Computed values

compound & space group & case & method & D(E) averaged from about 0.2 eV below to about 0.2 eV above E$_F$ [states/eV per atom] \\
\hline
Ti$_3$Te$_2$ & #139 & ultrathin sheet, 1 ML & r2SCAN+D3(BJ) & 0.763 \\
ordered Zr$_2$CTe$_{0.5}$Se$_{0.5}$ & #187 & (11$\bar{2}$0) slab, film thickness 3.5 Å & GGA-PBEsol & 0.683 \\